Relaxed structures from a DFT study of these cases:
- a (110) superlattice of perovskite SrTiO3 and SrZrO3; 2 and 2 cation planes in turn, stress-free
- perovskite SrZrO3; stress-free

They can include metastable forms, forms that only their symmetry keeps from distorting, and reference structures, such as a clean host or a free molecule. Many lattices were held, and may come from another functional. Learned potentials proposed many of the starting structures, and made any amorphous part.

A crystal, started in the perovskite structure (48 O, 16 Sr, 8 Ti and 8 Zr atoms), loosely relaxed in PBEsol with the lattice free:
80
Lattice="0.0026 -0.0002 8.0854 7.9602 7.9831 0.0024 -7.9495 7.9724 -0.0028" pbc="T T T"
O 1.683 1.824 0.046
O -5.782 6.182 0.04
O 2.224 6.191 0.003
O 5.704 6.328 0.003
Sr 0.041 12.018 0.04
O -1.802 1.862 0.058
O -2.301 6.13 0.053
Sr -0.129 7.838 0.088
O -0.159 5.775 1.734
O -2.373 11.986 1.727
O -4.151 9.693 1.811
O 4.013 9.756 1.794
O 2.182 12.093 1.829
O 0.055 13.809 1.793
Ti 1.886 1.943 1.857
Ti -2.005 2.012 1.872
O 2.134 3.889 1.862
O -2.236 3.99 1.891
Ti -5.968 6.046 1.855
Ti -2.092 5.972 1.87
Zr 1.906 5.969 2.028
Zr 5.921 6.031 2.026
Zr -2.075 9.957 2.002
Zr 1.95 10.019 2.009
O -0.064 2.179 2.189
O -4.021 6.162 2.232
O -1.829 7.872 2.232
O -6.216 7.972 2.169
O 1.62 7.999 2.288
O 6.114 8.104 2.272
O -0.075 10.358 2.268
O 3.907 6.2 2.465
Sr 3.783 3.952 3.898
Sr -3.968 4.167 3.879
Sr -4.126 7.999 3.938
Sr 4.022 8.212 3.947
Sr 0.009 0.043 4.024
Sr -0.157 3.862 4.014
O 1.529 5.682 4.048
O -2.459 10.134 4.021
O 2.332 10.293 4.022
O -1.631 13.795 4.043
O 2.038 2.081 4.109
O -2.227 2.236 4.112
O -1.875 5.76 4.111
Sr -0.15 7.77 4.085
Sr 0.106 12.037 4.095
O 1.833 13.902 4.111
O -0.042 9.774 5.604
O 3.935 5.603 5.798
O 2.24 7.97 5.784
O -0.085 1.827 5.912
Ti -2.046 2.059 5.938
O -4.026 5.79 5.947
Ti -2.072 5.946 5.938
O -2.271 7.871 5.854
O 5.702 8.086 5.876
Ti 1.898 1.991 5.953
Ti -5.998 6.032 5.951
Zr 1.911 5.952 6.04
Zr 5.937 6.008 6.044
O -5.841 7.986 5.975
Zr -2.053 9.951 6.024
Zr 1.964 10.009 6.025
O 1.701 3.878 6.292
O -1.875 3.994 6.26
O -0.155 6.191 6.316
O -4.142 10.116 6.314
O 1.757 12.076 6.257
O 0.067 14.192 6.289
O 4.026 10.164 6.383
O -1.748 11.952 6.369
Sr -4.068 8.006 7.911
Sr 4.002 8.141 7.935
Sr 3.829 3.979 7.984
Sr -3.977 4.14 7.973
Sr -0.121 3.862 8.065
Sr 7.946 7.987 8.055
O -1.835 9.638 8.066
O 1.636 9.779 8.063

A crystal, started in the perovskite structure (Sr2TiZrO6), relaxed in PBEsol with the lattice free:
{"group": "Pc", "cell": {"a": 5.634, "b": 11.277, "c": 9.845, "beta": 124.85}, "sites": [["O", "2a", 0.0001, 0.0108, 0.7331], ["O", "2a", 0.0604, 0.1173, 0.0092], ["O", "2a", 0.0718, 0.3552, 0.5005], ["O", "2a", 0.4267, 0.3746, 0.0005], ["O", "2a", 0.4592, 0.1182, 0.5091], ["O", "2a", 0.495, 0.2524, 0.2802], ["O", "2a", 0.5287, 0.2313, 0.7878], ["O", "2a", 0.5433, 0.0086, 0.2776], ["O", "2a", 0.5755, 0.4868, 0.7955], ["O", "2a", 0.9427, 0.2541, 0.7267], ["O", "2a", 0.9532, 0.2288, 0.2173], ["O", "2a", 0.9883, 0.4851, 0.2069], ["Sr", "2a", 0.4952, 0.1106, 0.9922], ["Sr", "2a", 0.5076, 0.3748, 0.4983], ["Sr", "2a", 0.9884, 0.1216, 0.491], ["Sr", "2a", 0.9892, 0.3501, 0.9978], ["Ti", "2a", 0.236, 0.1192, 0.2341], ["Ti", "2a", 0.729, 0.1213, 0.7341], ["Zr", "2a", 0.2512, 0.3717, 0.7497], ["Zr", "2a", 0.7501, 0.3706, 0.2493]]}

A crystal, started in the perovskite structure (Sr2TiZrO6), relaxed in r2SCAN+rVV10 with the lattice free:
{"group": "Pc", "cell": {"a": 5.649, "b": 11.298, "c": 9.866, "beta": 124.88}, "sites": [["O", "2a", 0.0005, 0.0101, 0.7344], ["O", "2a", 0.0572, 0.1174, 0.0093], ["O", "2a", 0.0693, 0.3564, 0.5005], ["O", "2a", 0.4294, 0.3736, 0.0004], ["O", "2a", 0.4621, 0.1186, 0.5091], ["O", "2a", 0.4948, 0.2517, 0.2787], ["O", "2a", 0.528, 0.2317, 0.7858], ["O", "2a", 0.5407, 0.0082, 0.2758], ["O", "2a", 0.5724, 0.4873, 0.7936], ["O", "2a", 0.9452, 0.253, 0.7277], ["O", "2a", 0.9567, 0.2295, 0.2192], ["O", "2a", 0.9882, 0.4859, 0.2082], ["Sr", "2a", 0.4944, 0.1116, 0.9926], ["Sr", "2a", 0.5067, 0.3735, 0.4983], ["Sr", "2a", 0.9893, 0.121, 0.4916], ["Sr", "2a", 0.9899, 0.3514, 0.9979], ["Ti", "2a", 0.2359, 0.1194, 0.2345], ["Ti", "2a", 0.7295, 0.1211, 0.7344], ["Zr", "2a", 0.2511, 0.3716, 0.7496], ["Zr", "2a", 0.7501, 0.3707, 0.2494]]}

A crystal, started in the perovskite structure (Sr2TiZrO6), relaxed in LDA with the lattice free:
{"group": "Pc", "cell": {"a": 5.586, "b": 11.184, "c": 9.74, "beta": 124.93}, "sites": [["O", "2a", 0.0007, 0.0116, 0.7325], ["O", "2a", 0.0584, 0.1168, 0.0073], ["O", "2a", 0.0749, 0.3533, 0.5005], ["O", "2a", 0.4232, 0.3769, 0.0005], ["O", "2a", 0.4574, 0.1183, 0.5071], ["O", "2a", 0.4923, 0.2534, 0.2797], ["O", "2a", 0.5274, 0.2299, 0.789], ["O", "2a", 0.5437, 0.0095, 0.2766], ["O", "2a", 0.5807, 0.4853, 0.7975], ["O", "2a", 0.9404, 0.255, 0.7265], ["O", "2a", 0.9489, 0.2275, 0.2154], ["O", "2a", 0.9893, 0.4838, 0.2047], ["Sr", "2a", 0.4953, 0.1093, 0.9935], ["Sr", "2a", 0.509, 0.3762, 0.4988], ["Sr", "2a", 0.9897, 0.348, 0.9983], ["Sr", "2a", 0.99, 0.1217, 0.4922], ["Ti", "2a", 0.237, 0.1192, 0.2359], ["Ti", "2a", 0.7309, 0.1213, 0.7358], ["Zr", "2a", 0.2518, 0.3718, 0.7498], ["Zr", "2a", 0.7506, 0.3707, 0.2495]]}
